Calculated properties

trigonal Sc₂InGaO₆ (space group P3̄m1, trigonal), -1.6% biaxial strain in the (0001) plane / PW91 / harmonic average of the effective mass of holes over crystal directions: 0.767 m0
orthorhombic NaLaTi₂S₆ (space group Amm2, orthorhombic) / rSCAN / harmonic average of the effective mass of holes over crystal directions: 0.587 m0
GaAlN2 (space group P3m1), +1.6% biaxial strain in the (0001) plane / GLLB-SC / harmonic average of the effective mass of holes over crystal directions: 0.595 m0
rhombohedral Cd₂Zn₂S₃Se (space group R3m, rhombohedral), +3% uniaxial strain along [0001] / r2SCAN / harmonic average of the effective mass of holes over crystal directions: 0.411 m0 / strain energy Es: 6.002 meV/atom / uniaxial stress σ (positive in tension): 2.928 GPa
trigonal Sn₂SSe₃ (space group P3m1, trigonal), -1.5% biaxial strain in the (0001) plane / mBJ (remark: doubtful) / harmonic average of the effective mass of holes over crystal directions: 0.616 m0
orthorhombic Cd₂Mg₂S₃Se (space group Pmm2, orthorhombic) / LDA / harmonic average of the effective mass of holes over crystal directions: 0.451 m0
TiNiSi (space group F-43m) / LAK / harmonic average of the effective mass of holes over crystal directions: 0.967 m0
marcasite ruthenium diphosphide, +3% uniaxial strain along [100], other dimensions held / LDA / harmonic average of the effective mass of holes over crystal directions: 0.248 m0 / strain energy Es: 16.16 meV/atom / uniaxial stress σ (positive in tension): 11.93 GPa
tetragonal BaGeCl₄ (space group P4/nmm, tetragonal) / LDA / harmonic average of the effective mass of holes over crystal directions: 7.750 m0
cubic CsKAgScCl₆ (space group F4̄3m, cubic) / optB88-vdW / harmonic average of the effective mass of holes over crystal directions: 0.866 m0
trigonal InGa₂N₃ (space group P3m1, trigonal) / PBEsol / harmonic average of the effective mass of holes over crystal directions: 0.290 m0
trigonal InGaSe₂ (space group P3̄m1, trigonal) / LDA / harmonic average of the effective mass of holes over crystal directions: 0.120 m0